First-principles data

| crystal | symmetry | theory | remark | E_form [eV per atom] |
|---|---|---|---|---|
| rhombohedral titanium vanadium silicide (TiVSi) | R3m, No. 160 | LDA | doubtful: it includes the strain energy of another functional's geometry | -0.1 |
| tetragonal titanium tantalum nickel boride (Ti₂Ta₂Ni₂B) | I4̄m2, No. 119 | GGA-PBE | - | -0.3 |
| tetragonal Be₁₂Zr intermetallic | I4/mmm, No. 139 | TPSS | doubtful: it includes the strain energy of another functional's geometry | -0.2 |
| rhombohedral zinc indium scandium oxide (Zn₃InScO₆) | R3m, No. 160 | LDA | - | -2.1 |